Computed values

| formula | system | functional | remark | result |
|---|---|---|---|---|
| reaction Mo((CH3)3CN)2(N(CH3)2)2* → Mo((CH3)3CN)(N(CH3)2)2* + (CH3)3CN* on Si-terminated Mo5Si3(110) | - | harmonic transition-state theory on r²SCAN+rVV10//rev-vdW-DF2 | the same calculation in rev-vdW-DF2 missed its lab check on barriers | log10(k_f/s⁻¹) at 200 °C 1.3; log10(k_f/s⁻¹) at 300 °C 3.0; log10(k_f/s⁻¹) at 400 °C 4.2; log10 of the site-normalized backward rate constant in s⁻¹ at unit coverages, 300 °C -11.2; log10 γ at 300 °C, γ = reaction probability per gas-surface collision 0.0 |
| reaction IrCp(CO)2* + O* → Ir(CO)2* + cyclo[CH(O)CHCHCHCH]* on Ir(111) | - | harmonic transition-state theory on rev-vdW-DF2 | this method missed its lab check on barriers; an adsorbate's ring lies on the surface, and has nearly left its metal; the saddle is only one stage's, and another may be higher; DFT didn't follow the whole path | common logarithm of the rate constant of the forward reaction in s⁻¹ per site, at 200 °C and unit coverages -2.3; common logarithm of the rate constant of the forward reaction in s⁻¹ per site, at 300 °C and unit coverages 0.5; common logarithm of the rate constant of the forward reaction in s⁻¹ per site, at 400 °C and unit coverages 2.4 |
| the reaction AlCpCl2* → AlCpCl* + Cl* on Al-terminated NiAl(100) | - | harmonic transition-state theory on optB88-vdW//rev-vdW-DF2 | the same calculation in rev-vdW-DF2 missed its lab check on barriers; an adsorbate's ring lies on the surface, and has nearly left its metal | log10(k_f/s⁻¹) at 200 °C 9.3; log10(k_f/s⁻¹) at 300 °C 9.9; log10(k_f/s⁻¹) at 400 °C 10.3; log10 of the site-normalized backward rate constant in s⁻¹ at unit coverages, 300 °C 8.6 |
| bond-breaking step that turns adsorbed CH3CHNHCH3 into adsorbed CH3CNHCH3 plus hydrogen adatom on Co/Si-terminated CoSi2(110) | - | harmonic transition-state theory on RPBE//rev-vdW-DF2 | - | log10(k_f/s⁻¹) at 200 °C 0.8; log10(k_f/s⁻¹) at 300 °C 2.9; log10(k_f/s⁻¹) at 400 °C 4.4; log10 of the site-normalized backward rate constant in s⁻¹ at unit coverages, 300 °C 7.2 |
| reaction Hf(CH3O)(MeCp)2(CH3)* + H* → Hf(CH3O)(MeCp)2* + CH4* on Si-terminated HfSi(210) (axes b < c < a) | - | harmonic transition-state theory on r²SCAN+rVV10//rev-vdW-DF2 | the same calculation in rev-vdW-DF2 missed its lab check on barriers | common logarithm of the rate constant of the forward reaction in s⁻¹ per site, at 200 °C and unit coverages -5.5; common logarithm of the rate constant of the forward reaction in s⁻¹ per site, at 300 °C and unit coverages -2.0; common logarithm of the rate constant of the forward reaction in s⁻¹ per site, at 400 °C and unit coverages 0.4; log10 of the site-normalized backward rate constant in s⁻¹ at unit coverages, 300 °C -11.0 |
| Mo(CH2CHCH2)4* → Mo(CH2CHCH2)3(CH2CHCH)* + H* on Mo(110) already carrying 2.9 × 10¹⁴ CH2CHCH2/cm² | 1.75 nm² surface supercell | harmonic transition-state theory on RPBE//rev-vdW-DF2 | the layer rearranges into a higher form than its reference, and a lower one may exist; the search may have missed a lower arrangement of the layer; a lower path may have been missed; may be too fast, as any rise to the separated fragments isn't counted; the reactant is unbound in this method, so this means little | log10(k_f/s⁻¹) at 200 °C 6.2; log10(k_f/s⁻¹) at 300 °C 7.4; log10(k_f/s⁻¹) at 400 °C 8.3 |
| MoI4* dissociation into MoI3* and I* on the Si-terminated (112) surface of tetragonal MoSi2 with 8.1 preadsorbed Cl atoms per nm² | 1.24 nm² surface supercell | harmonic transition-state theory on optB88-vdW//rev-vdW-DF2 | the same calculation in rev-vdW-DF2 missed its lab check on clean surfaces' barriers; the surface itself rearranges; it may split as it lands; the layer has a lower arrangement that the search missed; the layer rearranges into a higher form than its reference, and a lower one may exist; may include a further rebuilding of the surface; no saddle, and the path may rise further; may be too fast, as any rise to the separated fragments isn't counted | log10(k_f/s⁻¹) at 200 °C -10.4; log10(k_f/s⁻¹) at 300 °C -6.6; log10(k_f/s⁻¹) at 400 °C -3.9 |
| CH3OH* dissociation into CH3* and OH* on Rh(111) with 3.0 preadsorbed CH2CHCH2 per nm² | 1.01 nm² surface supercell | harmonic transition-state theory on optB88-vdW//rev-vdW-DF2 | the same calculation in rev-vdW-DF2 missed its lab check on clean surfaces' barriers; a lower path, on which other bonds change too, may exist | log10(k_f/s⁻¹) at 200 °C -8.4; log10(k_f/s⁻¹) at 300 °C -4.9; log10(k_f/s⁻¹) at 400 °C -2.5; log10 of the site-normalized backward rate constant in s⁻¹ at unit coverages, 300 °C -5.4; decadic logarithm of the reactive sticking coefficient at 300 °C in the absence of blocking by the layer -15.4 |
| Ru(acac)* → Ru(CH3C(O)CHC(CH2)O)* + H* at the Ru(10-11) surface | acac: acetylacetonate | harmonic transition-state theory on rev-vdW-DF2 | this method missed its lab check on barriers; close to its periodic image, so may depend on the cell's size | log10(k_f/s⁻¹) at 200 °C 11.9; log10(k_f/s⁻¹) at 300 °C 12.1; log10(k_f/s⁻¹) at 400 °C 12.2 |
| CH3CCHCCH2* → CH2CCHCCH2* + H* on Al/Cu-terminated η2-CuAl(001) (axes b < c < a) | - | harmonic transition-state theory on r²SCAN+rVV10//rev-vdW-DF2 | the same calculation in rev-vdW-DF2 missed its lab check on barriers | log10(k_f/s⁻¹) at 200 °C -0.6; log10(k_f/s⁻¹) at 300 °C 1.6; log10(k_f/s⁻¹) at 400 °C 3.2; log10 of the site-normalized backward rate constant in s⁻¹ at unit coverages, 300 °C 5.8 |
| dissociation of adsorbed AlBr2I into AlBr2* and I* on Al-terminated ZrAl3(110) (D0₂₃ structure) | - | harmonic transition-state theory on rev-vdW-DF2 | this method missed its lab check on barriers; the saddle is mainly another motion than the bond's breaking | log10(k_f/s⁻¹) at 200 °C 11.9; log10(k_f/s⁻¹) at 300 °C 11.9; log10(k_f/s⁻¹) at 400 °C 12.0; log10 of the site-normalized backward rate constant in s⁻¹ at unit coverages, 300 °C 10.3; log10 γ at 300 °C, γ = reaction probability per gas-surface collision 0.0 |
| reaction Ti(N(CH3)2)2Cl2* → Ti(N(CH3)2)2Cl* + Cl* on Si-terminated C54-TiSi2(111) precovered with 8.8 Cl per nm² | 1.36 nm² surface supercell | harmonic transition-state theory on RPBE//rev-vdW-DF2 | the surface itself rearranges; the layer rearranges into a lower form than its reference; the barrier may be too high, as the path starts above the reactants' lowest state; the saddle has no imaginary mode on a rigid slab; counts from the reactant's rearranged layer; the top may be too high, as its layer is in a higher form than the reactant's; the search may have missed a lower arrangement of the layer; may include a further rebuilding of the surface; may be too fast, as any rise to the separated fragments isn't counted; the reactant is unbound in this method, so this means little | log10(k_f/s⁻¹) at 200 °C -24.4; log10(k_f/s⁻¹) at 300 °C -18.3; log10(k_f/s⁻¹) at 400 °C -14.0 |
| elementary step Al(C2H5)3* → Al(C2H5)2* + C2H5* on Al3Sc(111) (Al/Sc termination) precovered with 2.5 Cp per nm² | 2.03 nm² surface supercell | harmonic transition-state theory on rev-vdW-DF2 | this method missed its lab check on clean surfaces' barriers; the surface itself rearranges; may be too fast, as any rise to the separated fragments isn't counted | log10(k_f/s⁻¹) at 200 °C 9.2; log10(k_f/s⁻¹) at 300 °C 9.7; log10(k_f/s⁻¹) at 400 °C 10.1 |
| surface reaction Mo(HBr)NBr2(ads) → MoNBr2(ads) + HBr(ads) on Mo/N-terminated β-Mo2N(001) | - | harmonic transition-state theory on r²SCAN+rVV10//rev-vdW-DF2 | the same calculation in rev-vdW-DF2 missed its lab check on barriers; a bond is so stretched that an adsorbate may be little more than its pieces; the saddle has no imaginary mode on a rigid slab | log10(k_f/s⁻¹) at 200 °C 12.2; log10(k_f/s⁻¹) at 300 °C 12.2; log10(k_f/s⁻¹) at 400 °C 12.2 |
| the reaction RuF5* → RuF4* + F* on Al-terminated RuAl(100) precovered with 2.8 CH3CH(CH2)CH3 per nm² | 1.07 nm² cell | harmonic transition-state theory on r²SCAN+rVV10//rev-vdW-DF2 | the same calculation in rev-vdW-DF2 missed its lab check on clean surfaces' barriers; it may split as it lands; may be too fast, as any rise to the separated fragments isn't counted | log10(k_f/s⁻¹) at 200 °C 4.9; log10(k_f/s⁻¹) at 300 °C 6.4; log10(k_f/s⁻¹) at 400 °C 7.4 |
| Al(CH3)3* ⟶ Al(CH3)2* + CH3* on Al/Co-terminated CoAl(110) with a CO areal density of 6.6 per nm² | 0.91 nm² surface supercell | harmonic transition-state theory on r²SCAN+rVV10//rev-vdW-DF2 | the same calculation in rev-vdW-DF2 missed its lab check on clean surfaces' barriers; an adsorbed state may be short-lived; the layer rearranges into a higher form than its reference, and a lower one may exist; no saddle, as the path falls straight to the products; the slab's lower magnetic state isn't used; DFT didn't follow the whole path | log10(k_f/s⁻¹) at 200 °C 12.6; log10(k_f/s⁻¹) at 300 °C 12.3; log10(k_f/s⁻¹) at 400 °C 12.2 |
| PFO* → PF* + O* on Co(0001) | - | harmonic transition-state theory on rev-vdW-DF2 | this method missed its lab check on barriers | log10(k_f/s⁻¹) at 200 °C 5.4; log10(k_f/s⁻¹) at 300 °C 6.7; log10(k_f/s⁻¹) at 400 °C 7.6; log10 of the site-normalized backward rate constant in s⁻¹ at unit coverages, 300 °C 4.4 |